21R-silicon carbide (space group No. 160), +3.6% uniaxial strain along [1-100], other dimensions held by DSH → calculated E$_{g}$^dir 4.078 eV; vs experiment: unstrained SiC (3C, F-43m): smallest direct gap 6.0 eV (298 K)
MgSn$_{2}$Se$_{2}$Te (space group No. 156) by HSE (remark: doubtful) → calculated E$_{g}$^dir 0.262 eV
CsS (space group No. 187) by HSE → calculated E$_{g}$^dir 3.047 eV
Li$_{3}$AgBr$_{2}$ (space group No. 139) by HSE → calculated E$_{g}$^dir 0.483 eV
InAl3P4 (space group Amm2) by DSH → calculated E$_{g}$^dir 2.285 eV
AlSiP (space group No. 156), -4.5% uniaxial strain along [0001], other dimensions held by HSE → calculated E$_{g}$^dir 2.245 eV
carbon (space group No. 227), +2.4% biaxial strain in the (110) plane, other dimensions held by HSE → calculated E$_{g}$^dir 6.362 eV; vs experiment: unstrained C (diamond, Fd-3m): smallest direct gap 7.12 eV (single crystal, 133 K, reflectance)
BeZnCd4Se6 (space group Cm) by HSE12s+SOC → calculated E$_{g}$^dir 1.988 eV, direction-averaged hole mass m$_{h}$ (harmonic mean) 0.349 m_0
SrZnAs (space group No. 12) by HSE → calculated E$_{g}$^dir 1.390 eV
BaMgAsCl (space group P4/nmm) by HSE → calculated E$_{g}$^dir 2.288 eV, direction-averaged hole mass m$_{h}$ (harmonic mean) 1.022 m_0, shear modulus (VRH average) 20.07 GPa, isotropic Young's modulus in the Voigt–Reuss–Hill (VRH) scheme 50.87 GPa, single-crystal elastic constant C11 72.90 GPa, single-crystal elastic constant C12 19.66 GPa
LaNiBi (space group No. 216) by r²SCAN → calculated E$_{g}$^dir 0.887 eV
TiO2(B) (space group C2/m) by HSE → calculated E$_{g}$^dir 4.582 eV; vs experiment: TiO2 (anatase, I41/amd): smallest direct gap 3.5 eV
ScAlN$_{2}$ (space group No. 156), -2.4% biaxial strain in the (0001) plane by MS0 → calculated E$_{g}$^dir 3.342 eV
barium titanate (space group No. 38), +1.5% shear strain between [001] and [010] by LDA → calculated E$_{g}$^dir 2.521 eV; vs experiment: unstrained BaTiO3 (P4mm): smallest direct gap 3.05 eV (298 K, optical absorption)
Sb$_{2}$Se$_{2}$Te (space group No. 166) by TASK → calculated E$_{g}$^dir 0.934 eV
In$_{2}$AlN$_{3}$ (space group No. 36) by vdW-DF3-opt1 → calculated E$_{g}$^dir 0.980 eV